{"formula": "triclinic As2 Cd2 Ge1 P2 Si1", "sg": "P1, No. 1", "xc": "DFT-PBEsol", "calculated band gap [eV]": 0.72}
{"formula": "TiRu2FeC", "sg": "C2/m", "xc": "DFT-PBEsol", "calculated band gap [eV]": 0.00}
{"formula": "rhombohedral As2 Ge1 Te4", "sg": "R-3m, No. 166", "xc": "rVV10", "calculated band gap [eV]": 0.19}
{"formula": "RbI3", "sg": "Pnma", "case": "(010) surface, 13.1 Å film", "xc": "HISS", "calculated band gap [eV]": 3.18}
{"formula": "orthorhombic Ge1 Rh1 Sc1 (010) surface", "sg": "Pnma, No. 62", "case": "4.1 Å thin film", "xc": "DFT-HSE06", "calculated band gap [eV]": 0.00}
{"formula": "PuGe3", "sg": "Pm-3m", "xc": "DFT-PBEsol", "remark": "not the ground state", "calculated band gap [eV]": 0.00}
{"formula": "trigonal Au1 Bi1 Cu1 In1 (11-20) surface", "sg": "P3m1, No. 156", "case": "4.3 Å thin film", "xc": "DFT (LDA)", "calculated band gap [eV]": 0.00}
{"formula": "monoclinic Bi3 Se2 Te1 Y6 (010) surface", "sg": "C2/m, No. 12", "case": "6.4 Å thin film", "xc": "DFT-HSE06", "calculated band gap [eV]": 0.00}
{"formula": "tetragonal Ge1 Hf1 Ta1 (101) surface", "sg": "P4/nmm, No. 129", "case": "10.2 Å thin film", "xc": "HISS+SOC", "calculated band gap [eV]": 0.00}
{"formula": "tetragonal Ba1 Si2 Zn2 (100) surface", "sg": "I4/mmm, No. 139", "case": "6.7 Å thin film", "xc": "DFT-r2SCAN", "calculated band gap [eV]": 0.00}
{"formula": "monoclinic Al2 Mg2 S5", "sg": "C2/m, No. 12", "xc": "HSE06+D3(BJ)", "calculated band gap [eV]": 2.96}
{"formula": "trigonal Co2 Ni1 Si4 Ti2 (11-20) surface", "sg": "P-3m1, No. 164", "case": "7.6 Å thin film", "xc": "DFT-HSE06", "calculated band gap [eV]": 0.00}
{"formula": "rhombohedral Ge1 In1 Te1", "sg": "R-3m, No. 166", "case": "freestanding sheet, 1-layer", "xc": "HSE12", "calculated band gap [eV]": 1.00}
{"formula": "trigonal As2 K2 Pb1 Sn1", "sg": "P3m1, No. 156", "xc": "rev-vdW-DF2", "calculated band gap [eV]": 0.31}
{"formula": "tetragonal Ba1 In1 Pd1 Sn2", "sg": "I4mm, No. 107", "xc": "DFT-PBEsol", "calculated band gap [eV]": 0.00}
{"formula": "cubic Al1 Cu2 Ti1 (110) surface", "sg": "Fm-3m, No. 225", "case": "6.3 Å thin film", "xc": "HISS", "calculated band gap [eV]": 0.00}